Crystal, Space group, System, Functional, Remark, Result, measured
1T-SnSe2, P-3m1, at 3 GPa, HSE06, -, computed band gap 0.94 eV, "SnSe2 (CdI2 type (C6), P-3m1) at ambient pressure: band gap = 1.0 eV (indirect)"
Hf5S6Se4, P3m1, -1% biaxial strain in the (0001) plane, SevenNet-0+D3(BJ) (machine-learned potential), -, "energy relative to the unstrained cell 2.010 meV/atom; mean in-plane stress, positive in tension -1.466 GPa", -
AuCuZn2, Fm-3m, on the lattice of AuAgZn2, MACE-MPA-0 (machine-learned potential), -, elastic constant C11 68.95 GPa; elastic constant C12 69.22 GPa; elastic constant C44 31.28 GPa, -
Mo4SSeTe6, Pm, +0.75% uniaxial strain along [010], r²SCAN, -, hole mass (harmonic mean over directions) 1.663 m_e, -
Ga2AlSb3, P3m1, -, PBE, -, bulk modulus 44 GPa, -
3C-SiC, F-43m, at 6 GPa, PBEsol+D3(BJ), -, static dielectric constant 10.2, "SiC (3C, F-43m) at ambient pressure: static permittivity = 10"
ZnPb3O4, P4mm, -0.5% uniaxial strain along [100], revPBE+D3(BJ), -, volume 18.0 Å³/atom, -
HfFe6Ge6, P6/mmm, spins alternating (0001) planes, PBE, doubtful: it includes the strain energy of another functional's geometry, energy relative to the ferromagnetic start -28.21 meV per Fe atom, -
MgPb3O4, I4mm, +0.75% biaxial strain in the (001) plane, rev-vdW-DF2, -, volume 19.5 Å³/atom, -
Sr3HfMn2O9, P4mm, -, LDA+U, -, magnetic moment 0.00 μB/atom, -
ZnCd2F2Br4, Immm, -, PBEsol+U, -, computed band gap 1.81 eV, -
Lu2GaAlO6, R3, -, r²SCAN, -, hole mass (harmonic mean over directions) 1.813 m_e, -
2H-InAs, -, -, PET-OMat-S (machine-learned potential), -, elastic constant C44 21.40 GPa; Poisson's ratio (Hill average) 0.277; Vickers hardness (empirical estimate) 3.756 GPa; longitudinal speed of sound in a polycrystal 3.898 km/s; transverse speed of sound in a polycrystal 2.165 km/s; elastic Debye temperature 231.9 K, "InAs (F-43m): Poisson's ratio = 0.3, longitudinal speed of sound = 4.35 km/s, transverse speed of sound = 2.35 km/s; InAs (cubic, F-43m): Debye temperature = 248 K (300 K); InAs (sphalerite, F-43m): Vickers hardness = 3.3 GPa"
InGaN2, P3m1, -, SevenNet-0 (machine-learned potential), without LO-TO splitting, highest zone-center phonon 600 cm-1, -
AuNiPdSn, P3m1, +2.4% biaxial strain in the (11-20) plane, PBEsol, -, volume 17.7 Å³/atom, -
TiNbSiGe, Pmm2, +2% biaxial strain in the (001) plane, r²SCAN, -, lattice constant a 3.657 Å; lattice constant b 7.732 Å; lattice constant c 4.575 Å; density 6.200 g/cm³; mean distance to the nearest neighbour 2.642 Å; shortest distance from Nb to its first shell of neighbours 2.599 Å, -
W2Ag, Cmmm, -, PBEsol, -, density of states within about 0.2 eV of the Fermi level 0.463 states/eV per atom, -
Sc5In2GaN8, Cm, -0.75% uniaxial strain along [100], PBEsol, -, "hole mass (harmonic mean over directions) 0.829 m_e; energy relative to the unstrained cell 0.764 meV/atom; uniaxial stress, positive in tension -2.671 GPa", -
SrMgSi, P4/nmm, -, PBEsol, without LO-TO splitting, highest zone-center phonon 299 cm-1, -
Cd2SSe, R3m, -, PBEsol+U, -, hole mass (harmonic mean over directions) 0.200 m_e, -
K4SrSe2F2, P4/mmm, +2.4% uniaxial strain along [001], LDA, -, "energy relative to the unstrained cell 0.315 meV/atom; uniaxial stress, positive in tension 0.112 GPa", -
AlGaZnO4, R3m, -, PBE, -, computed band gap 1.78 eV, -
Mo2Cr2CN3, P3m1, +1% biaxial strain in the (10-10) plane, PBE, doubtful, "density of states within about 0.2 eV of the Fermi level 0.501 states/eV per atom; energy relative to the unstrained cell 4.305 meV/atom; mean in-plane stress, positive in tension 7.469 GPa", -
tetragonal BiOCl, P4/nmm, -, PBE+D3(BJ), -, electron effective mass 0.38 m_e, -
Sc2InGaS6, Cm, -, SevenNet-l3i5 (machine-learned potential), -, formation energy -1.19 eV/atom, -
ZrGe3O8, Pm, -, PBE, -, density 4.011 g/cm³; mean distance to the nearest neighbour 1.822 Å; lattice constant a 5.495 Å; lattice constant b 3.845 Å; lattice constant c 8.565 Å; β of the conventional cell 90.19 °, -
SnSi3Ge4, P3m1, -, r²SCAN, doubtful: it includes the strain energy of another functional's geometry, formation energy 0.09 eV/atom, -
Ba3V2O5F2, I4/mmm, -, PBE+U, -, largest spin moment on one atom 1.820 μB, -
rutile SnO2, P4_2/mnm, -, CHGNet 0.3.0 (machine-learned potential), -, bulk modulus 148 GPa, bulk modulus = 205 GPa
AlGa3N4, Pmm2, -, LDA, -, formation energy -0.62 eV/atom, -
CuPd5P2As2, Fmm2, -, rev-vdW-DF2, -, density of states within about 0.2 eV of the Fermi level 0.608 states/eV per atom, -
zinc blende CdTe, -, +0.75% biaxial strain in the (001) plane, PBEsol, -, lowest optical phonon at the zone centre (negative if imaginary) 140.6 cm⁻¹, -